Calculated properties

(001) Cs2NiO2 surface (No. 139) by r2SCAN+U+rVV10 → surface energy γ 0.3 J m⁻²
(211) SrPdSi surface (No. 198) by DFT (r2SCAN) → surface energy γ 1.1 J m⁻²
(012) D0a TiCu3 surface by DFT (r2SCAN) → surface energy γ 2.1 J m⁻²
(001) HfMoN surface (No. 129) by r2SCAN+rVV10 → surface energy γ 1.9 J m⁻²
(111) Ag3Sn2Ge3P6 surface (No. 217) by DFT (r2SCAN) (remark: may be polar) → surface energy γ 0.9 J m⁻²
KYTe2 (R-3m), (10-17) surface by r2SCAN+rVV10 → surface energy γ 0.5 J m⁻²
(112) Ta3Mo surface (No. 71) by DFT (r2SCAN) → surface energy γ 2.7 J m⁻²
V6O11 (P-1), (011) surface by DFT (r2SCAN) → surface energy γ 1.2 J m⁻²
SrAcRh (Pnma), (001) surface by DFT (r2SCAN) → surface energy γ 0.5 J m⁻²
(100) Li2InBi surface (No. 225) by r2SCAN+rVV10 → surface energy γ 0.5 J m⁻²
(102) InAs2Te surface (No. 123) by r2SCAN+rVV10 (remark: perhaps lowered by a distortion) → surface energy γ 0.2 J m⁻²
(110) Ti3V3C surface (No. 227) by DFT (r2SCAN) → surface energy γ 2.1 J m⁻²